We ran DFT-r2SCAN on cation-ordered rock-salt NbLi3O4 and found that its bulk modulus is 104 GPa.

We ran r²SCAN+rVV10 on YBiTe3 (R3m) and found that its bulk modulus is 30 GPa.

When monoclinic Li4Ni3FeP4O16 (Pm) is calculated with r²SCAN+U, the bulk modulus is 108 GPa.

When trigonal AlWSi (P3_212) is calculated with DFT-r2SCAN, the bulk modulus is 206 GPa.

When orthorhombic Zr3HfN (Pmn2_1) is calculated with DFT-r2SCAN, the bulk modulus is 126 GPa.

We ran r²SCAN+U on monoclinic Fe3MnLi4O8 (C2/m) and found that its bulk modulus is 127 GPa.

When monoclinic MoCu3La4O12 (P2_1/m) is calculated with r²SCAN+U, the bulk modulus is 116 GPa.

We ran r²SCAN+rVV10 on A15 AuTi3 and found that its bulk modulus is 149 GPa.

When monoclinic IrMgO4 (P2_1/c) is calculated with DFT-r2SCAN, the bulk modulus is 167 GPa.

We ran DFT-r2SCAN on monoclinic Ga4HgSb4Te (Cm) and found that its bulk modulus is 50 GPa.

We ran DFT-r2SCAN on orthorhombic Mn2Ag3Ba4O4Se4 (Ibam) and found that its bulk modulus is 70 GPa.

We ran r²SCAN+U on orthorhombic Pt3NiO6 (Cmmm) and found that its bulk modulus is 222 GPa.

When orthorhombic Nd4O4Se3 (Amm2) is calculated with r²SCAN+rVV10, the bulk modulus is 91 GPa.

When orthorhombic In2Ca5As6 (Pbam) is calculated with r²SCAN+rVV10, the bulk modulus is 53 GPa.

We ran DFT-r2SCAN on Ag2TeO3 (P21/c) and found that its bulk modulus is 38 GPa.

When hexagonal Cd6Ba2Ge3 (P-62m) is calculated with DFT-r2SCAN, the bulk modulus is 49 GPa.

When tetragonal Fe3B (I-4) is calculated with DFT-r2SCAN, the bulk modulus is 190 GPa.

We ran r²SCAN+rVV10 on Sc4TeS2 (Cmcm) and found that its bulk modulus is 91 GPa.

When triclinic V4NiCuO12 (P-1) is calculated with r²SCAN+U, the bulk modulus is 55 GPa.

When tetragonal Ga4Co5Fe (P4/mmm) is calculated with DFT-r2SCAN, the bulk modulus is 186 GPa.

When tetragonal InNi7As2 (I4/mmm) is calculated with r²SCAN+rVV10, the bulk modulus is 177 GPa.

When hexagonal In3Sc10Te3 (P-62m) is calculated with r²SCAN+rVV10, the bulk modulus is 75 GPa.

When orthorhombic Al2Ga2Sb2O9 (Pbam) is calculated with r²SCAN+U, the bulk modulus is 113 GPa.

When In5SnSb3Te (P1) is calculated with r²SCAN+rVV10, the bulk modulus is 43 GPa.